Computed values

crystal; symmetry; system; method; remark; result; experimental value
AgHf2N3; R-3m; -; GGA-PBEsol; -; bulk modulus 189 GPa; -
Fe2AlB2; Cmmm; (100) surface, 5.8 Å film; r²SCAN; doubtful; work function 4.65 eV; -
stishovite (silicon dioxide); P4_2/mnm; (001) surface, 5.4 Å thick; HSE06@PBE; -; electron affinity 3.08 eV; SiO2 (amorphous): electron affinity 0.9 eV (298 K)
GeScSbSe4; R3m; two-dimensional (2D) nanosheet, number of layers: 2; PBE+D3(BJ); doubtful; ionization potential 4.92 eV; -
Al2PAs; R3m; Mg_Al defect (next to 3 As and 1 P), +0.5% biaxial strain in the (0001) plane (cubic {111}), 1 in 14 substituted; PET-OMat-S+D3(BJ) (machine-learned potential); -; substitution energy 0.87 eV; -
Mg2GaAl3O8; R-3m; Ge_Al defect, substituted fraction x = 1/6; r²SCAN; doubtful; "net spin moment of the cell 0.360 μB; largest spin moment on one atom 0.086 μB"; -
FeCoB; Fmmm; -; PW91; -; calculated band gap 0.00 eV; -
indium gallium zinc oxide (InGaZnO4); R3m; (11-20) surface, 5.0 Å thick; vdW-DF2; doubtful: it includes the strain energy of another functional's geometry; surface energy 1.16 J/m²; -
Bi2Te2Se; R3m; neutral Te_Se defect, 35-atom supercell, elemental reference states; PBE+D3(BJ); -; defect formation energy 0.31 eV; -
CaCo2S4; Fd-3m; -; GGA-PBEsol; -; "density 3.831 g/cm³; mean distance to the nearest neighbour 2.321 Å; lattice constant a 9.975 Å; mean distance from Ca to its 4 nearest neighbours 2.576 Å"; -
AuGaAl(110) surface; P4mm; 8.6 Å thick; GGA-PBEsol; -; density of states within about 0.2 eV of the Fermi level 0.331 states/eV per atom; -
4H-tin(IV) sulfide; -; two-dimensional (2D) nanosheet, 1-layer-thick film; PBEsol+D3(BJ); -; electron affinity 5.16 eV; SnS2 (P-3m1): electron affinity 4.16 eV (single crystal, 300 K, slight surface contamination, possible band bending, XPS and IPES)